Within GGA-PBEsol, Al-substituted rutile TiO2 (8-f.u. supercell, 2 Al_Ti, 1 oxygen vacancy) (P1 configuration, lowest in energy of those found, (100) film with biaxial strain η = -2%, ideal rutile setting, single domain at T = 0 K and constant strain) (remark: the same calculation in r2SCAN+rVV10 missed its lab check; r2SCAN+rVV10 missed a lab check of how strain shifts anatase's soft mode; undoped rutile TiO2 comes out much too soft) is found to have an out-of-plane induced polarization at 1 MV/cm (softer sense) of 2.73 μC/cm2 and a stored energy density U (E = 1 MV/cm, out of plane, softer polarity) of 1.38 J/cm³.
BaTiO3 perovskite (film with -2% equibiaxial strain in the (001) plane, P4mm symmetry, axes apc ≤ bpc, monodomain, cell fully clamped, 0 K) was studied in GGA-PBEsol (remark: the same calculation in r2SCAN+rVV10 missed its lab check; the cell is polar, so this may be a frozen ferroelectric's response; r2SCAN+rVV10 missed a lab check of how strain shifts anatase's soft mode), where its out-of-plane induced polarization at 1 MV/cm (softer sense) equals 2.03 μC/cm2 and its stored energy density U (E = 1 MV/cm, out of plane, softer polarity) equals 1.02 J/cm³.
Within r²SCAN+rVV10 with PBEsol's Born charges and ε∞, rutile TiO2 ((101) film clamped to the lattice of SnO2, space group Pc, the ideal rutile cell's axes, single domain at 0 K and fixed strain) (remark: this method missed its lab check; the cell is polar, so this may be a frozen ferroelectric's response; r2SCAN+rVV10 missed a lab check of how strain shifts anatase's soft mode; undoped rutile TiO2 comes out much too soft) is found to have an out-of-plane induced polarization at 1 MV/cm (softer sense) of 17.92 μC/cm2 and a stored energy density U (E = 1 MV/cm, out of plane, softer polarity) of 9.10 J/cm³.
perovskite (SrTiO3)_4 containing 1 Sr-site La and 1 Ti-site Al (lowest-energy configuration sampled, (110) thin film at +2% biaxial epitaxial strain, space group P1, a ≤ b in pseudocubic notation, monodomain at 0 K and constant strain) was studied in r²SCAN+rVV10 with PBEsol's Born charges and ε∞ (remark: this method missed its lab check; functionals disagree on how polar it is; for one orientation of the dopants; seems to include a switch that may be irreversible; the cell is polar, so this may be a frozen ferroelectric's response; r2SCAN+rVV10 missed a lab check of how strain shifts anatase's soft mode; omits the quantum motion that keeps real SrTiO3 non-polar), where its out-of-plane induced polarization at 1 MV/cm (softer sense) equals 14.38 μC/cm2 and its stored energy density U (E = 1 MV/cm, out of plane, softer polarity) equals 3.79 J/cm³.
rock-salt MgO with 1 Be for Mg in 16 formula units ((001) film at -1% biaxial strain, space group Cm, pseudocubic axes a ≤ b, single domain at 0 K and fixed strain) was studied in GGA-PBEsol (remark: not checked against measurements; r2SCAN+rVV10 missed a lab check of how strain shifts anatase's soft mode; r2SCAN+rVV10 misses the rise in permittivity seen in real (Be,Mg)O films), where its out-of-plane induced polarization at 1 MV/cm (softer sense) equals 0.93 μC/cm2 and its stored energy density U (E = 1 MV/cm, out of plane, softer polarity) equals 0.47 J/cm³.
perovskite SrTiO3 with 4 Ca for Sr in 8 formula units (one quasi-random cell, (110) film at 0% biaxial strain, space group Pm, pseudocubic axes a ≤ b, single domain at 0 K and fixed strain) was studied in GGA-PBEsol (remark: the same calculation in r2SCAN+rVV10 missed its lab check; the perovskite cell's tilts and polarity may come from its cation order; for one orientation of the dopants; the cell is polar, so this may be a frozen ferroelectric's response; r2SCAN+rVV10 missed a lab check of how strain shifts anatase's soft mode; omits the quantum motion that keeps real SrTiO3 non-polar), where its out-of-plane induced polarization at 1 MV/cm (softer sense) equals 12.63 μC/cm2 and its stored energy density U (E = 1 MV/cm, out of plane, softer polarity) equals 5.35 J/cm³.
rutile TiO2 with 1 Al for Ti and 1 Ta for Ti in 8 formula units (lowest arrangement found, (110) film at +2% biaxial strain, space group P1, the ideal rutile cell's axes a ≤ b, single domain at 0 K and fixed strain) was studied in r²SCAN+rVV10 with PBEsol's Born charges and ε∞ (remark: this method missed its lab check; for one orientation of the dopants; seems to include a switch that may be irreversible; the cell is polar, so this may be a frozen ferroelectric's response; r2SCAN+rVV10 missed a lab check of how strain shifts anatase's soft mode; undoped rutile TiO2 comes out much too soft), where its out-of-plane induced polarization at 1 MV/cm (softer sense) equals 17.94 μC/cm2 and its stored energy density U (E = 1 MV/cm, out of plane, softer polarity) equals 4.70 J/cm³.
Within r²SCAN+rVV10 with PBEsol's Born charges and ε∞, Ti-site-substituted SrTiO3 in the perovskite structure (1 Hf per 4 f.u.) ((001)-oriented film clamped to a LaNiO3 substrate lattice, P4 phase, pseudocubic axes with a ≤ b, monodomain at 0 K and fixed strain) (remark: this method missed its lab check; for one orientation of the dopants; the cell is polar, so this may be a frozen ferroelectric's response; r2SCAN+rVV10 missed a lab check of how strain shifts anatase's soft mode; omits the quantum motion that keeps real SrTiO3 non-polar) is found to have an out-of-plane induced polarization at 1 MV/cm (softer sense) of 3.59 μC/cm2 and a stored energy density U (E = 1 MV/cm, out of plane, softer polarity) of 1.85 J/cm³.
Within r²SCAN+rVV10 with PBEsol's Born charges and ε∞, Ti-site-substituted SrTiO3 in the perovskite structure (1 Zr per 4 f.u.) (epitaxial (001) film, -3% misfit strain, single-domain P4 phase, pseudocubic frame with a ≤ b, at 0 K and constant strain) (remark: this method missed its lab check; for one orientation of the dopants; the cell is polar, so this may be a frozen ferroelectric's response; r2SCAN+rVV10 missed a lab check of how strain shifts anatase's soft mode; omits the quantum motion that keeps real SrTiO3 non-polar) is found to have an out-of-plane induced polarization at 1 MV/cm (softer sense) of 3.67 μC/cm2 and a stored energy density U (E = 1 MV/cm, out of plane, softer polarity) of 1.85 J/cm³.
perovskite GdScO3 ((001) film at +3% biaxial strain, space group Cc, pseudocubic axes a ≤ b, single domain at 0 K and fixed strain) was studied in GGA-PBEsol (remark: not checked against measurements; r2SCAN+rVV10 missed a lab check of how strain shifts anatase's soft mode), where its out-of-plane induced polarization at 1 MV/cm (softer sense) equals 1.57 μC/cm2 and its stored energy density U (E = 1 MV/cm, out of plane, softer polarity) equals 0.79 J/cm³.
KTaO3 perovskite (film with -3% equibiaxial strain in the (001) plane, I4cm symmetry, axes apc ≤ bpc, monodomain, cell fully clamped, 0 K) was studied in DFT-LDA (remark: the same calculation in r2SCAN+rVV10 missed its lab check; functionals give different space groups; the cell is polar, so this may be a frozen ferroelectric's response; r2SCAN+rVV10 missed a lab check of how strain shifts anatase's soft mode; the soft mode is very sensitive to the pseudopotentials), where its out-of-plane induced polarization at 1 MV/cm (softer sense) equals 2.22 μC/cm2 and its stored energy density U (E = 1 MV/cm, out of plane, softer polarity) equals 1.11 J/cm³.
Within GGA-PBEsol, perovskite SrTiO3 ((001) film at -0.5% biaxial strain, space group Cm, pseudocubic axes a ≤ b, single domain at 0 K and fixed strain) (remark: the same calculation in r2SCAN+rVV10 missed its lab check; functionals disagree on whether it's polar; seems to include a switch that may be irreversible; the cell is polar, so this may be a frozen ferroelectric's response; its symmetry isn't settled; r2SCAN+rVV10 missed a lab check of how strain shifts anatase's soft mode; omits the quantum motion that keeps real SrTiO3 non-polar) is found to have an out-of-plane induced polarization at 1 MV/cm (softer sense) of 38.09 μC/cm2 and a stored energy density U (E = 1 MV/cm, out of plane, softer polarity) of 4.07 J/cm³.